DFT-PBEsol run on monoclinic NbO12Ti5 (C2/m, No. 12), biaxially strained by -1.6% in the (001) plane finished: maximum distance from O to its first-shell neighbors = 2.001 Å, out-of-plane strain normal to (001) = 1.152 %
HSE06@PBE run on HgZrTa2O8 (Cm) finished: computed band gap = 3.26 eV
DFT-PBE run on trigonal Ge6PbV5 (P3m1, No. 156) (remark: doubtful: the cell's symmetry or starting geometry may have kept it from a lower structure) finished: cell volume per atom = 21.7 Å3/atom
SevenNet-l3i5 (machine-learned potential) run on monoclinic Al2In4N3Sb3 (Cm, No. 8) finished: cell volume per atom = 21.7 Å3/atom
MACE-MPA-0 (machine-learned potential) run on monoclinic Ag9AuBiIn (Pm, No. 6) finished: cell volume per atom = 19.5 Å3/atom
DFT (LDA) run on α-PbO (P4/nmm), +2.25% biaxial strain in the (001) plane finished: electron effective mass m* = 0.30 m_0
PBE+D3(BJ) run on orthorhombic B3N4Sb (Pmm2, No. 25) finished: cell volume per atom = 13.1 Å3/atom
SevenNet-0 (machine-learned potential) run on monoclinic Al2N3Sc (Cm, No. 8), +2.4% [100] uniaxial strain finished: strain energy per atom = 3.799 meV/atom, uniaxial normal stress (compression negative) = 4.296 GPa
PBE0+D3(BJ)-ATM run on trigonal Ga3InSSe3 (P3m1, No. 156) finished: computed direct gap Eg,dir = 2.020 eV
DFT-PBE run on rhombohedral Co4GeSi (R-3m, No. 166) finished: net spin moment = 0.21 μB per atom
HSE06@PBE run on monoclinic AlAs3Ga3Sb (Cm, No. 8) finished: computed direct gap Eg,dir = 1.050 eV
SevenNet-l3i5 (machine-learned potential) run on trigonal CN3RuW3 (P3m1, No. 156) (remark: without LO-TO splitting) finished: ω_max(Γ) = 724 cm-1
PBE+D3(BJ) run on NbPt3S6Se2 (P2/m) finished: Nb-site bond length averaged over the 6 nearest neighbours = 2.476 Å
DFT-PBEsol run on monoclinic KNaO3Ti (C2/c, No. 15), +3% [010] uniaxial strain finished: unit-cell parameter a = 5.718 Å, b = 11.32 Å, length of lattice vector c = 5.413 Å, density ρ = 3.023 g/cc, average distance from each atom to its closest neighbor = 2.074 Å, shortest Na–neighbor distance in the first coordination shell = 2.317 Å
DFT-r2SCAN run on wurtzite indium monoantimonide, starting prototype: wurtzite finished: ΔE relative to the B1 phase = -187.1 meV/atom
DFT-PBE run on SrTiO3 (P63/mmc), +3.6% biaxial strain in the (0001) plane, other dimensions held finished: harmonic average of the effective mass of holes over crystal directions = 1.548 m_0
DFT-PBEsol run on layered perovskite Sr2MoO4 (I4/mmm), at 6 GPa finished: unit-cell parameter a = 3.837 Å, length of lattice vector c = 12.66 Å, density ρ = 5.974 g/cc, average distance from each atom to its closest neighbor = 2.092 Å, shortest O–neighbor distance in the first coordination shell = 1.919 Å, maximum distance from O to its first-shell neighbors = 2.082 Å [expt.: Sr2MoO4 (K2MgF4 type, I4/mmm) at ambient pressure: a = 3.92, c = 12.84 Å]
HSE06@PBE run on trigonal AlAs6Ga5 (P3m1, No. 156), biaxially strained by +1.2% in the (0001) plane finished: computed band gap = 1.12 eV
rev-vdW-DF2 run on fluorite-type lanthanum dihydride finished: lowest zone-center optical phonon frequency (negative if imaginary) = 801.3 cm-1
DFT-PBE run on trigonal Ba2OTe (P3m1, No. 156) finished: unit-cell parameter a = 4.707 Å, length of lattice vector c = 8.427 Å, density ρ = 4.295 g/cc, average distance from each atom to its closest neighbor = 2.794 Å, shortest Te–neighbor distance in the first coordination shell = 3.253 Å, maximum distance from Te to its first-shell neighbors = 3.334 Å
DFT (LDA) run on tetragonal MgMnTe2 (P-4m2, No. 115) finished: cell volume per atom = 30.0 Å3/atom
DFT-r2SCAN run on rhombohedral AsEuISr (R3m, No. 160), [1-100]–[0001] shear strain: +2.25% finished: net spin moment = 1.75 μB per atom
DFT (LDA) run on tetragonal praseodymium oxide chloride (P4/nmm, No. 129) finished: unit-cell parameter a = 3.917 Å, length of lattice vector c = 6.682 Å, density ρ = 6.231 g/cc, average distance from each atom to its closest neighbor = 2.535 Å, shortest O–neighbor distance in the first coordination shell = 2.292 Å, maximum distance from O to its first-shell neighbors = 2.292 Å [expt.: a = 4.051, c = 6.81 Å (PbFCl type)]
DFT-PBE run on orthorhombic MgGeN2 (Pna21), -2.25% biaxial strain in the (001) plane, other dimensions held finished: average distance from each atom to its closest neighbor = 1.902 Å, shortest Ge–neighbor distance in the first coordination shell = 1.851 Å, maximum distance from Ge to its first-shell neighbors = 1.870 Å